DFT results

- AsHf<sub>2</sub> (P-62m): r²SCAN+SOC energy of formation -0.82 eV/atom
- CrPPd<sub>5</sub> (P4/mmm), neutral phosphorus-on-chromium antisite (P<sub>Cr</sub>), 28-atom cell, from the pure elements: HSE06 (remark: doubtful: it includes the strain energy of another functional's geometry) defect formation energy 0.16 eV
- Nb5Ir4Zn (P4/mmm), neutral Ir vacancy (site 2 of 2), 40-atom cell: PBEsol density of states within about 0.4 eV of the Fermi level 0.815 states/eV per atom
- AgAl<sub>9</sub>CuTi (P4mm), neutral silver-on-aluminum antisite (Ag<sub>Al</sub>) (next to 8 Al and 4 Ti), 24-atom cell: HSE06 density of states within about 0.4 eV of the Fermi level 0.346 states/eV per atom
- Ni<sub>4</sub>P<sub>4</sub>Ta<sub>5</sub> (P-1), neutral nickel vacancy (V<sub>Ni</sub>), 26-atom cell, from the pure elements: HSE06 (remark: doubtful: it includes the strain energy of another functional's geometry) defect formation energy 1.09 eV
- Rh<sub>8</sub>Ru (I4/mmm), (100) surface plane, 12.0 Å film: PET-OMat-S (machine-learned potential) surface energy 2.36 J/m2
- AgBa<sub>2</sub>Ga<sub>3</sub> (Fmmm), potassium atom occupying a barium lattice site (K<sub>Ba</sub>) (next to 2 Ag and 10 Ga), 1 in 8: HSE06 density of states within about 0.4 eV of the Fermi level 0.542 states/eV per atom
- AlLa<sub>6</sub>Sb<sub>2</sub> (P-62m), (10-10) surface plane, 22.0 Å film: r²SCAN+D3(BJ) surface energy 0.95 J/m2
- Br<sub>6</sub>Ge<sub>2</sub>Pb (C2/m), two-dimensional crystal, 3 layers: HISS (remark: doubtful) hole mass (harmonic mean over directions) 1.273 m_e
- LaSb<sub>2</sub> (P4/nmm), (100) surface plane, 4.5 Å film: PBEsol mean distance to the nearest neighbour 3.068 Å, distance between the film's outermost nuclei 2.539 Å, shortest distance between two atoms 2.988 Å
- Ca<sub>2</sub>Ni<sub>3</sub>O<sub>8</sub> (C2/m), (110) surface plane, 10.0 Å film: HSE06 calculated smallest direct gap 2.049 eV
- AgGaO<sub>8</sub>Se<sub>2</sub> (C2/m): r²SCAN-L calculated widest gap near the Fermi level 1.527 eV, calculated gap between filled and empty levels 1.527 eV
- A15 PdTi<sub>3</sub>, mercury atom occupying a palladium lattice site (Hg<sub>Pd</sub>), 1 in 8: HSE06 density of states within about 0.4 eV of the Fermi level 0.819 states/eV per atom
- Ca2RhZn3 (P63/mmc): PBEsol volume 18.2 Å³/atom
- NiSbTe (P213), (001) surface, 6.3 Å film: r2SCAN surface energy 0.48 J/m2
- SrCa4S5 (C2/m), (010) surface, 8.1 Å film: WC calculated smallest direct gap 2.411 eV
- F<sub>6</sub>InRh (C2/m): r²SCAN+D3(BJ) lattice constant a 5.148 Å, lattice constant b 8.193 Å, lattice constant c 5.115 Å
- As<sub>6</sub>LaY<sub>5</sub> (C2/m): SevenNet-0 (machine-learned potential) (remark: without LO-TO splitting) top optical phonon 177 cm-1
- Pd<sub>4</sub>RhSc<sub>5</sub> (P4/mmm): HISS (remark: doubtful: the k-mesh, or the interpolation on it, may be too coarse) density of states within about 0.2 eV of the Fermi level 0.423 states/eV per atom
- Be<sub>2</sub>P<sub>2</sub>Ra (I4/mmm), (100) surface plane, 9.4 Å film: PBEsol ionization energy 3.89 eV
- Rb (I4/mmm), (001) surface plane, 16.0 Å film: HSE06 calculated band gap 0.00 eV; vs observed: bulk Rb (Im-3m): band gap = 0 eV (a metal, no gap)
- P<sub>4</sub>V (C2/m), (001) surface plane, 19.5 Å film: r²SCAN+rVV10 (remark: doubtful: it includes the strain energy of another functional's geometry) surface energy 1.66 J/m2
- Cl<sub>3</sub>K<sub>2</sub>Rb (Immm), (010) surface plane, 9.5 Å film: r2SCAN surface energy 0.14 J/m2
- γ-InSe (R3m), beryllium atom occupying a selenium lattice site (Be<sub>Se</sub>) (site 1 of 2), 1 in 14: HSE06+D3(BJ) calculated gap between filled and empty levels 0.662 eV, net spin moment of the cell 2 μB, largest spin moment on one atom 0.413 μB